PET-OMat-S (machine-learned potential) predicts that AgCoSb<sub>6</sub> (No. 148) has a lowest zone-center optical phonon frequency (negative if imaginary) of 35.47 cm-1.
PBEsol predicts that Cu<sub>3</sub>SrBaO<sub>5</sub> (No. 6) has an electronic density of states near the Fermi level (within about 0.4 eV) of 0.276 states/eV per atom.
PBEsol+SOC predicts that ordered RuCoCuAl<sub>0.5</sub>Ga<sub>0.5</sub> (No. 99) has a total magnetic moment per atom of 0.41 μB per atom.
r2SCAN gives Mn<sub>2</sub>Gd<sub>2</sub>O<sub>7</sub> (No. 12) (-2.4% uniaxial strain along [100]) a total magnetic moment per atom of 1.82 μB per atom.